(10-10) face of α-quartz SiO2 carrying 7.6 vicinal silanol groups per nm², etch step (*O)2Si(OH)2 + H2O(g) → (*O)Si(OH)3 + *OH (H2O breaking the Si-O back bond; once the site has reacted with 1 H2O), 1.31 nm² surface cell; rev-vdW-DF2//r2SCAN+rVV10 (remark: r2SCAN+rVV10 missed its lab check on barriers; a higher saddle may lie on the way); forward barrier from the adsorbed state: 1.70 eV; barrier height relative to the separated reactants: 1.07 eV; reverse activation energy: 1.01 eV